Simulation summary

Task: estimate the r2SCAN+rVV10 result for Ca3Ce2ThAs6 (C2/m).
Answer: formation energy from the elements -1.54 eV/atom

Q: What does r2SCAN give for Mg4Pt2InSi (P-6m2)?
A: The interband imaginary permittivity ε″ at 3 eV is 10 and the interband imaginary permittivity ε″ at 5 eV is 6.9.

Task: estimate the r2SCAN result for NbAl2 (Cmmm).
Answer: Nb 4d PDOS per atom integrated over occupied states 4.7, occupied Nb 4d band center relative to the Fermi level -2.51 eV, Al 3p PDOS per atom integrated over occupied states 2.0 and occupied Al 3p band center relative to the Fermi level -3.95 eV

Q: What does r2SCAN+U+rVV10 give for K3Na3MnI8 (R-3m)?
A: The magnitude of the spin contribution to the manganese magnetic moment in the presence of SOC is 4.67 μ_B.

Q: What does r2SCAN give for Ti2NbN3 (Immm)?
A: The lightness (L*) is 92, the CIELAB a* (+ red, − green) is -2, the b* (CIELAB color) is 17 and the CIE 1976 a,b chroma is 17.

Q: What does r2SCAN+rVV10 give for Sr2SnSbAs (P21/m)?
A: The second-order elastic constant C44 is 20.1 GPa, the second-order elastic constant C55 is 13.9 GPa, the second-order elastic constant C66 is 9.9 GPa, the second-order elastic constant C15 is 2.6 GPa, the second-order elastic constant C25 is -0.2 GPa and the second-order elastic constant C35 is 0.1 GPa.

Task: estimate the r2SCAN+rVV10 result for Y6AlTe5 (C2/m).
Answer: Fermi-level DOS projected onto Y 4d orbitals (per eV per Y atom) 0.73, Fermi-level DOS projected onto Al 3p orbitals (per eV per Al atom) 0.15, Fermi-level DOS projected onto Te 5s orbitals (per eV per Te atom) 0.004 and Fermi-level DOS projected onto Te 5p orbitals (per eV per Te atom) 0.073

Task: estimate the r2SCAN+rVV10 result for VTeSe4 (C2/m).
Answer: first-neighbor distance r(V–Se) 2.55 Å and first-neighbor distance r(Te–Se) 2.73 Å

Q: What does r2SCAN+rVV10 give for NaCuScTe3 (P21/m)?
A: The Fermi-level DOS projected onto Cu 3d orbitals (per eV per Cu atom) is 0.33, the Fermi-level DOS projected onto Sc 3d orbitals (per eV per Sc atom) is 0.18, the Fermi-level DOS projected onto Te 5s orbitals (per eV per Te atom) is 0.006 and the Fermi-level DOS projected onto Te 5p orbitals (per eV per Te atom) is 0.50.

Task: estimate the r2SCAN result for TaMoPd4 (Pmmm).
Answer: modulus of rigidity 95.2 GPa, Young's modulus of elasticity 251 GPa, Poisson's ratio (μ) 0.32, density 12.8 g/cc, bulk modulus (K) 233 GPa and universal elastic anisotropy (AU) 0.89

Q: What does r2SCAN give for Ca3Ir3Ge8 (C2/m)?
A: The real part ε1 of the complex permittivity for 633 nm light is -0.56 and the imaginary part of the dielectric function at 633 nm is 21.

Q: What does r2SCAN give for Hf4Pd2In5 (P2/m)?
A: The In 5p PDOS per atom integrated over occupied states is 2.2 and the occupied In 5p band center relative to the Fermi level is -3.17 eV.

Q: What does r2SCAN give for La3Pd2CuAl3 (P-62m)?
A: The interband imaginary permittivity ε″ at 3 eV is 11 and the interband imaginary permittivity ε″ at 5 eV is 8.7.

Task: estimate the r2SCAN+rVV10 result for ammonium fluoride (P63mc).
Answer: Bader volume averaged over N sites 17.6 Å³, Bader volume averaged over H sites 2.4 Å³ and Bader volume averaged over F sites 18.2 Å³

Q: What does r2SCAN+rVV10 give for CsCdInCl6 (P312)?
A: The ab-plane effective electron mass is 0.77 m0 and the electron effective mass along c is 0.75 m0.

Task: estimate the r2SCAN shifted to the HSE06 gap result for eakerite (Ca2Al2SnSi6O18(OH)2·2H2O).
Answer: direct optical absorption onset E_onset at 1 μm⁻¹ 7.12 eV, calculated offset of the absorption onset above the band gap 0.70 eV, direct optical absorption onset E_onset at 10 μm⁻¹ 7.85 eV, coefficient of direct absorption for 589 nm light 0.00 per μm and ideal PCE at 0.5 μm absorber thickness (direct transitions only) 0.0 %